First-principles data

[PBEsol+DMFT at 600 K] Li2CoSiO4 in Pc, double counting: following, kelvin: 600: mean lasting moment of the Co atoms by DMFT = 2.9 μB